According to HSEsol, the tetragonal TiPd$_3$(100) surface in I4/mmm (5.8 Å slab) (remark: doubtful: it includes the strain energy of another functional's geometry) has a γ$_{surf}$ of 2.20 J m⁻².

According to PBEsol, the monoclinic InSnI$_3$(110) surface in C2/m (8.6 Å slab) has a γ$_{surf}$ of 0.15 J m⁻².

At the r2SCAN+SOC level, the orthorhombic ordered PtGe$_{0.5}$Sn$_{0.5}$(100) surface in Pmmn (6.0 Å slab) (remark: doubtful: it includes the strain energy of another functional's geometry) shows a γ$_{surf}$ of 1.11 J m⁻².

At the rev-vdW-DF2 level, the rhombohedral Ta$_4$Mo$_3$(11$\bar{2}$0) surface in R3m (11.3 Å slab) (remark: doubtful: it includes the strain energy of another functional's geometry) shows a γ$_{surf}$ of 2.95 J m⁻².

At the r2SCAN level, the tetragonal LaIr$_2$B$_2$C(100) surface in I4/mmm (7.7 Å slab) shows a γ$_{surf}$ of 2.10 J m⁻².

At the r2SCAN+D3(BJ) level, the monoclinic Au$_3$InGaSb(001) surface in P2$_1$/m (8.1 Å slab) (remark: doubtful: it includes the strain energy of another functional's geometry) shows a γ$_{surf}$ of 0.82 J m⁻².

At the r2SCAN level, the orthorhombic Zr$_3$Pt$_3$ZnAl$_2$(010) surface in Amm2 (18.3 Å slab) shows a γ$_{surf}$ of 2.14 J m⁻².

At the HSE03 level, the tetragonal MgYSc$_4$(101) surface in P4/mmm (9.6 Å slab) (remark: doubtful: it includes the strain energy of another functional's geometry) shows a γ$_{surf}$ of 1.11 J m⁻².

At the PBEsol level, the hexagonal Sr$_3$MnN$_3$(0001) surface in P6$_3$/m (13.0 Å slab) shows a γ$_{surf}$ of 0.65 J m⁻².

At the HSE06 level, the orthorhombic MgPtPd$_4$(100) surface in Cmmm (5.9 Å slab) (remark: doubtful: it includes the strain energy of another functional's geometry) shows a γ$_{surf}$ of 1.56 J m⁻².

According to HSE06, the monoclinic MgHf$_2$S$_4$(001) surface in C2/m (11.0 Å slab) (remark: doubtful: it includes the strain energy of another functional's geometry) has a γ$_{surf}$ of 1.70 J m⁻².

At the HSE06 level, the (010) surface of Hf3TaNb2C6 in C2/m (4.8 Å film) (remark: doubtful: it includes the strain energy of another functional's geometry) shows a γ$_{surf}$ of 3.77 J m⁻².